DFT results

Cs2NaIrCl6 (Fm-3m) by LDA (remark: doubtful: it includes the strain energy of another functional's geometry) → formation enthalpy -1.7 eV per atom
Hf3PdCu2Zn3 (P-62m) by r²SCAN (remark: doubtful: it relaxed to a cell whose proportions differ from the given one's by over 8%) → formation enthalpy -0.3 eV per atom